First-principles data

scheelite lutetium niobate in I41/a by r2SCAN => cell volume per atom 11.9 Å^3/atom
magnesium peroxide in P-6m2 by r2SCAN => cell volume per atom 10.1 Å^3/atom
TiW3O8 in P63mc by r²SCAN+U => cell volume per atom 11.5 Å^3/atom
Nd2BeO3 in Immm by PBEsol => cell volume per atom 12.7 Å^3/atom
Hf2BeC2 in R3m by r2SCAN => cell volume per atom 11.1 Å^3/atom
Na3HTe in Pnma by r2SCAN => cell volume per atom 23.3 Å^3/atom
La3RuN5 in P4/ncc by r²SCAN+rVV10 => cell volume per atom 15.4 Å^3/atom
Ni3Be2Zn in P4/mmm by r2SCAN => cell volume per atom 9.6 Å^3/atom
TiOSe in P213 by r²SCAN+U => cell volume per atom 14.4 Å^3/atom
CsBaTaWO6 in F-43m by r2SCAN => cell volume per atom 13.6 Å^3/atom
Be2SeS in I-42d by r2SCAN => cell volume per atom 15.8 Å^3/atom
NbGaSi in Fdd2 by r2SCAN => cell volume per atom 15.5 Å^3/atom
TaW3Si8 in P4/mmm by r2SCAN => cell volume per atom 13.7 Å^3/atom
ordered Ta0.5Nb0.5N in P-6m2 by r2SCAN => cell volume per atom 10.8 Å^3/atom
Cd3SiAs3 in P2/c by r²SCAN+rVV10 => cell volume per atom 24.9 Å^3/atom
NaCaTmS3 in C2/m by r²SCAN+rVV10 => cell volume per atom 21.9 Å^3/atom